Simulation summary

When the reaction Co(acac)3(g) + 1/3 Si3H8(g) → CoSi(s) + 9/4 CH3CHCHC(CH3)O(g) + 15/4 CO(g) + 17/6 H2(g) (acac: acetylacetonate) is calculated with rev-vdW-DF2 (remark: this method missed its lab check, putting depositions too far uphill), the electronic energy change of the reaction, ΔE is 5.06 eV, the free energy change of the reaction at 200 °C, 1 bar of each gas is -1.22 eV, the free energy change of the reaction at 300 °C, 1 bar of each gas is -2.37 eV and the free energy change of the reaction at 400 °C, 1 bar of each gas is -3.51 eV.
When the reaction RuCl2(CO)3(g) + 2 SiH(CH3)3(g) → Ru(s) + 2 SiCl(CH3)3(g) + 3 CO(g) + H2(g) is calculated with r2SCAN+rVV10//rev-vdW-DF2 (remark: this method missed its lab check, putting depositions too far uphill), the electronic energy change of the reaction, ΔE is 0.28 eV, the free energy change of the reaction at 200 °C, 1 bar of each gas is -1.74 eV, the free energy change of the reaction at 300 °C, 1 bar of each gas is -2.12 eV and the free energy change of the reaction at 400 °C, 1 bar of each gas is -2.49 eV.
When the reaction Mo(N(CH3)2)4(g) + 0.3429 CH3CH2I(g) + 4/5 H2(g) → Mo(s) + 24/7 HN(CH3)2(g) + 0.3429 CH2CHI(g) + 2/7 C2H6(g) + 4/7 HCN(g) is calculated with r2SCAN+rVV10//rev-vdW-DF2 (remark: this method missed its lab check, putting depositions too far uphill), the electronic energy change of the reaction, ΔE is -0.09 eV, the free energy change of the reaction at 200 °C, 1 bar of each gas is -1.96 eV, the free energy change of the reaction at 300 °C, 1 bar of each gas is -2.36 eV and the free energy change of the reaction at 400 °C, 1 bar of each gas is -2.75 eV.
We ran RPBE//rev-vdW-DF2 on the reaction Nb(N(CH3)2)5(g) + 19/2 SiH2Cl2(g) → NbSi2(s) + 4 SiHCl3(g) + 7/2 SiCl2(g) + 5 HCN(g) + 10 H2(g) + 5 CH4(g) (remark: this method missed its lab check, putting depositions too far uphill) and found that its electronic energy change of the reaction, ΔE is 7.22 eV, its free energy change of the reaction at 200 °C, 1 bar of each gas is -5.48 eV, its free energy change of the reaction at 300 °C, 1 bar of each gas is -7.77 eV and its free energy change of the reaction at 400 °C, 1 bar of each gas is -10.06 eV.
When the reaction [CuCl]4(g) → 4 CuCl(s) is calculated with r2SCAN+rVV10//rev-vdW-DF2 (remark: this method missed its lab check, putting depositions too far uphill), the electronic energy change of the reaction, ΔE is -1.72 eV, the free energy change of the reaction at 200 °C, 1 bar of each gas is -0.92 eV, the free energy change of the reaction at 300 °C, 1 bar of each gas is -0.77 eV and the free energy change of the reaction at 400 °C, 1 bar of each gas is -0.62 eV.
When the reaction Ir(C2H4)2(acac)(g) + 47/2 O3(g) → Ir(s) + 9 CO2(g) + 47/2 O2(g) + 15/2 H2O(g) (acac: acetylacetonate) is calculated with r2SCAN+rVV10//rev-vdW-DF2 (remark: this method missed its lab check, putting depositions too far uphill), the electronic energy change of the reaction, ΔE is -91.49 eV, the free energy change of the reaction at 200 °C, 1 bar of each gas is -101.78 eV, the free energy change of the reaction at 300 °C, 1 bar of each gas is -104.00 eV and the free energy change of the reaction at 400 °C, 1 bar of each gas is -106.16 eV.
We ran r2SCAN+rVV10//rev-vdW-DF2 on the reaction 5/6 [Al(N(CH3)2)3]2(g) + 1/2 [CoCl2]2(g) → CoAl(s) + 2/3 AlCl3(g) + 5 CH3NCH2(g) + 5/2 H2(g) (remark: this method missed its lab check, putting depositions too far uphill) and found that its electronic energy change of the reaction, ΔE is 6.32 eV, its free energy change of the reaction at 200 °C, 1 bar of each gas is 0.47 eV, its free energy change of the reaction at 300 °C, 1 bar of each gas is -0.55 eV and its free energy change of the reaction at 400 °C, 1 bar of each gas is -1.57 eV.
When the reaction 2 RhAl(s) + [RhCl3]2(g) → 4 Rh(s) + [AlCl3]2(g) is calculated with RPBE//rev-vdW-DF2 (remark: this method missed its lab check, putting depositions too far uphill), the electronic energy change of the reaction, ΔE is -5.63 eV, the free energy change of the reaction at 200 °C, 1 bar of each gas is -5.46 eV, the free energy change of the reaction at 300 °C, 1 bar of each gas is -5.42 eV and the free energy change of the reaction at 400 °C, 1 bar of each gas is -5.39 eV.
We ran rev-vdW-DF2 on the reaction Rh(CH2CHCH2)3(g) + 5/2 SiH2Cl2(g) → RhSi(s) + 3 CH3CHCH2(g) + 3/2 SiCl2(g) + 2 HCl(g) (remark: this method missed its lab check, putting depositions too far uphill) and found that its electronic energy change of the reaction, ΔE is -0.06 eV, its free energy change of the reaction at 200 °C, 1 bar of each gas is -2.39 eV, its free energy change of the reaction at 300 °C, 1 bar of each gas is -2.88 eV and its free energy change of the reaction at 400 °C, 1 bar of each gas is -3.37 eV.
We ran rev-vdW-DF2 on the reaction Ir(C2H4)2Cp(g) → Ir(s) + 23/4 C(s) + 13/4 CH4(g) (remark: this method missed its lab check, putting depositions too far uphill) and found that its electronic energy change of the reaction, ΔE is -5.13 eV, its free energy change of the reaction at 200 °C, 1 bar of each gas is -6.44 eV, its free energy change of the reaction at 300 °C, 1 bar of each gas is -6.68 eV and its free energy change of the reaction at 400 °C, 1 bar of each gas is -6.92 eV.
When the reaction MoOCl4(g) + 2 SiCl4(g) + 7 H2(g) → MoSi2(s) + 12 HCl(g) + H2O(g) is calculated with RPBE//rev-vdW-DF2 (remark: this method missed its lab check, putting depositions too far uphill), the electronic energy change of the reaction, ΔE is 4.78 eV, the free energy change of the reaction at 200 °C, 1 bar of each gas is 2.60 eV, the free energy change of the reaction at 300 °C, 1 bar of each gas is 2.10 eV and the free energy change of the reaction at 400 °C, 1 bar of each gas is 1.62 eV.
When the reaction Rh(acac)(CO)2(g) + Al(CH3)3(g) → RhAl(s) + CH3CCC(CH3)O(g) + C2H2(g) + 3 CO(g) + 4 H2(g) (acac: acetylacetonate) is calculated with optB88-vdW//rev-vdW-DF2 (remark: this method missed its lab check, putting depositions too far uphill), the electronic energy change of the reaction, ΔE is 6.34 eV, the free energy change of the reaction at 200 °C, 1 bar of each gas is 0.95 eV, the free energy change of the reaction at 300 °C, 1 bar of each gas is 0.03 eV and the free energy change of the reaction at 400 °C, 1 bar of each gas is -0.89 eV.